We ran rev-vdW-DF2 on platinum-site chromium in PtSeTe (space group #156) (1 out of 9) (remark: doubtful) and found that its N(E) within ~0.4 eV of E$_{F}$ is 0.318 states/eV per atom.